Simulation summary

## Cs2PdH2 (I4/mmm)
DFT-LDA results
hole mass (harmonic mean over directions): 0.911 m_e

## CsRbHfCl4Br2 (No. 119)
r2SCAN+rVV10 results
remark: doubtful
hole mass (harmonic mean over directions): 1.322 m_e

## Li4BaSb2 (lithium barium antimonide) (No. 166)
DFT (r2SCAN) results
hole mass (harmonic mean over directions): 0.356 m_e

## SrSiTeO6 (No. 188)
DFT-LDA results
hole mass (harmonic mean over directions): 2.388 m_e

## CdZn3SeTe3 (No. 160)
DFT (PBEsol) results
hole mass (harmonic mean over directions): 0.178 m_e
shear modulus (Hill average): 21.65 GPa
Young's modulus (Hill average): 56.86 GPa
elastic constant C11: 84.95 GPa
elastic constant C12: 35.95 GPa

## LiMg2NS (No. 123)
DFT (PBEsol) results
hole mass (harmonic mean over directions): 0.561 m_e
shear modulus (Hill average): 69.21 GPa
Young's modulus (Hill average): 164.0 GPa
elastic constant C11: 194.1 GPa
elastic constant C12: 58.11 GPa

## Mg2Ge2AsP3 (No. 5)
DFT (PBEsol) results
hole mass (harmonic mean over directions): 0.241 m_e
shear modulus (Hill average): 28.75 GPa
Young's modulus (Hill average): 75.21 GPa
highest zone-centre vibration of the computed cell: 375.8 cm⁻¹
energy of mixing from MgGeP2 and MgGeAs2 in the I-42d structure: 1.919 meV/atom
Poisson's ratio (Hill average): 0.308

## zinc chromate (No. 13)
mBJ results
remark: doubtful
hole mass (harmonic mean over directions): 1.818 m_e

## MgZn4SeTe4 (Imm2)
DFT (r2SCAN) results
hole mass (harmonic mean over directions): 0.383 m_e

## Al2S2Se (No. 109)
DFT (PBEsol) results
hole mass (harmonic mean over directions): 1.834 m_e
shear modulus (Hill average): 19.57 GPa
Young's modulus (Hill average): 47.94 GPa
elastic constant C11: 70.21 GPa
elastic constant C12: 10.18 GPa

## Ca2CdZn3Te6 (calcium cadmium zinc telluride) (No. 156)
DFT (PBEsol) results
hole mass (harmonic mean over directions): 0.295 m_e

## BAl3P3As (No. 156)
WC results
hole mass (harmonic mean over directions): 0.331 m_e

## SrLa2F8 (strontium lanthanum fluoride) (No. 12)
DFT (PBEsol) results
remark: doubtful
hole mass (harmonic mean over directions): 1.824 m_e

## MgZn3Se2Te2 (No. 156)
vdW-DF2 results
remark: doubtful: the gap is so narrow that the bands may be inverted
hole mass (harmonic mean over directions): 0.162 m_e

## Cs2KCo3Se6 (C2/m)
PBEsol+U results
hole mass (harmonic mean over directions): 0.436 m_e
energy of mixing from KCoSe2 and CsCoSe2 in the R-3m structure: 7.825 meV/atom

## AlInS2Se (No. 9)
DFT (r2SCAN) results
remark: doubtful
hole mass (harmonic mean over directions): 2.405 m_e